Simulation summary

Mg2Se3Sn2Te (Cm, #8), -2% (100) biaxial strain by r²SCAN -> volume 25.2 Å³ per atom
CoHf2Sn3 (Cmmm, #65) by PBEsol -> volume 22.5 Å³ per atom
Se3TeV2 (P-6m2, #187) by SCAN+rVV10 -> volume 21.8 Å³ per atom
Br8CaSr3 (I4/mmm, #139) by SevenNet-0 (machine-learned potential) -> volume 33.7 Å³ per atom